First-principles data

tetragonal Al₅RhTi [P4/mmm], neutral Al vacancy defect (12-fold site), periodic cell with 28 atoms | DFT-r2SCAN | DOS near EF (about ±0.4 eV): 0.357 states/eV per atom
monoclinic Ga₅InMg₆ (010) [C2/m], 19.3 Å slab | DFT-r2SCAN | γ_surf: 0.8 J/m²